Q: What does r2SCAN ΔSCF on r2SCAN+rVV10 geometries give for a Mo atom (in C8H19MoN2S; bonded to 2 N and S, and to O of the surface) of the adsorbed product of the step O-Mo(NtBu)2(NMe2)* + H2S → O-Mo(NtBu)2(SH)* + HNMe2 (earlier: Mo(NtBu)2(NMe2)2 binds at O-H and loses NMe2 as HNMe2) on (101) face of alpha-cristobalite SiO2 carrying 4.9 hydroxyls per square nanometre as single silanols (coverage 0.61 per nm²) (remark: its lab check passed, but had no case like this; its calibration, in a metal, may not carry over; the product may have lower forms; less sure for a transition metal in a compound)?
A: The core-level Mo 3d5/2 binding energy (from the vacuum level of the adsorbate-free surface, calibrated to one measured line) is 236.26 eV.

Task: estimate the r2SCAN ΔSCF on HSE06 geometries result for a Ga atom (bonded to 4 O at 1.85 to 1.92 Å and 1 H at 1.95 Å; bonded to the added H; 1.0 Å into the amorphous InGa3Zn2O8 from the interface) at an O vacancy with added 2 H (charge +2; 0.1 Å into the amorphous Al2O3 from the interface) in a stack of Al2O3 on InGa3Zn2O8 (both amorphous) (remark: atoms' shifts narrowly missed their lab check; one small model of the interface; includes a wider rearrangement of the stack).
Answer: core-level Ga 2p binding-energy shift (relative to the same atom without the defect) 0.18 eV